diamond-cubic Ge (space group Fd-3m), S on Ge's site next to a vacancy of Ge, at the measured lattice, charge +1, spin 1/2, about Cs symmetry, nucleus: S with 3 Ge at 2.41 Å, part of the defect, 3.95 Å from the atom with the most spin by DD-PBE0 on HSE06 geometries (remark: probably depends on the cell's size; sensitive to the k-mesh; the isotropic part lacks core polarization) → isotropic hyperfine parameter a for ³³S -0.44 MHz, dipolar part T of the ³³S hyperfine tensor (A∥ = A_iso + 2T) 0.18 MHz
AlN (aluminium nitride), (Li_{Al} + S_{N}) complex, charge +1, spin 1, about Cs symmetry, nucleus: S with 3 Al at 2.22 to 2.25 Å and 1 Li at 2.27 Å, part of the defect, 3.03 Å from the atom with the most spin by r2SCAN on HSE06 geometries (remark: the isotropic part lacks core polarization) → isotropic hyperfine parameter a for ³³S 30.4 MHz, dipolar part T of the ³³S hyperfine tensor (A∥ = A_iso + 2T) 5.07 MHz